DFT results

Task: estimate the rev-vdW-DF2 result for the reaction Si2* → 2 Si* on Co/Si-terminated CoSi(100) (remark: the saddle has no imaginary mode on a rigid slab).
Answer: d_TS(Si–Si) of the breaking bond 3.28 angstrom, q_Bader(ads) at the TS 0.33 e and ZPE difference between transition state and initial state -0.01 eV

Q: What does rev-vdW-DF2 give for splitting of SiH3SiH2* into co-products SiH3* and SiH2* on the (321) face of molybdenum (remark: the barrier may be far too high, as the path may not begin at the reactant's lowest pose)?
A: The d_TS(Si–Si) of the breaking bond is 2.89 angstrom, the transition-state imaginary-mode wavenumber with immobile slab atoms, sign dropped is 56 cm⁻¹, the q_Bader(ads) at the TS is -0.74 e and the ZPE difference between transition state and initial state is -0.01 eV.

Task: estimate the rev-vdW-DF2 result for dissociation of adsorbed Si2 into 2 adsorbed Si atoms on Ru(10-15).
Answer: d_TS(Si–Si) of the breaking bond 4.06 angstrom, transition-state imaginary-mode wavenumber with immobile slab atoms, sign dropped 93 cm⁻¹, q_Bader(ads) at the TS 0.61 e and ZPE difference between transition state and initial state -0.01 eV

Task: estimate the rev-vdW-DF2 result for SiH3SiH2SiH2(ads) → SiH3SiH2(ads) + SiH2(ads) on PtSi(011) with Si termination, axes b < a < c.
Answer: d_TS(Si–Si) of the breaking bond 2.59 angstrom, transition-state imaginary-mode wavenumber with immobile slab atoms, sign dropped 105 cm⁻¹, q_Bader(ads) at the TS 0.40 e and ZPE difference between transition state and initial state -0.04 eV